crystal; space group; theory; remark; E_mix (ref. K5AuI4 and K5AuBr4, both C2/m) [meV atom⁻¹]
monoclinic AuBr2I2K5; Cm; WC; doubtful: it includes the strain energy of another functional's geometry; 3.544
monoclinic AuBr3IK5; Cm; WC; doubtful: it includes the strain energy of another functional's geometry; 2.784